Simulation summary

Calculations on neutral V$_{\mathrm{S}}$ in ordered ZnSe$_{0.5}$S$_{0.5}$ (R3m) (μ_S at the S-rich limit) with r²SCAN yield a defect formation energy of 4.10 eV.
With r²SCAN, we obtain for neutral V$_{\mathrm{Sn}}$ in Ir$_6$Sn$_5$B$_2$ (P$\bar{6}$2m) (3g (0.6, 0, 0.5), tin-rich growth) a defect formation energy of 1.13 eV.
With r²SCAN, we obtain for neutral V$_{\mathrm{O}}$ in ZnInGaO$_4$ (Cmcm) (8f site at (0, 0.24, 0.51), O-rich conditions) a defect formation energy of 4.17 eV.
With r²SCAN, we obtain for a neutral O vacancy in Ba3NdRu2O9 (P63/mmc) (site 6h at 0.51 0.02 0.25, O-rich) a defect formation energy of 3.67 eV.